DFT results

| Crystal | Symmetry | Case | Method | Remark | Result |
|---|---|---|---|---|---|
| Ag2Cu2Al | No. 160 | - | PBE | doubtful: it includes the strain energy of another functional's geometry | energy of formation 0.05 eV per atom |
| LaBi2 | No. 64 | - | PBEsol | doubtful | density of states within about 0.4 eV of the Fermi level 0.463 states/eV per atom |
| Ga3AlAs2P2 | No. 1 | Ge_{Ga} center (site 3 of 3), 1 in 12 | LDA | - | calculated widest gap near the Fermi level 0.966 eV; calculated gap between filled and empty levels 0.000 eV |
| In4Ga2TeSe5 | No. 8 | 2D form, 2 layers | optB88-vdW | - | cleavage energy 0.29 J/m² |
| GaBNP | Pmn21 | Mn substituting for B, 1 in 8 | LDA | doubtful | calculated widest gap near the Fermi level 0.271 eV |
| LiAg3Cl4 | No. 12 | - | PBE | - | lattice constant a 12.96 Å; lattice constant b 3.872 Å; lattice constant c 6.798 Å; density 4.671 g/cm³; mean distance to the nearest neighbour 2.703 Å; β of the conventional cell 100.1 ° |
| KNaPb7 | P3m1 | - | r2SCAN | doubtful: the cell and its end members may not have kept one structure | energy of mixing from K2Pb7 and Na2Pb7 in the P-3m1 structure 1.520 meV/atom |
| CrAl5 | No. 182 | Fe_{Cr} center, 1 in 6 | PBE | doubtful: the run may have ended in a false, metastable or unconverged electronic or spin state | spin polarisation near the Fermi level 0.21 % |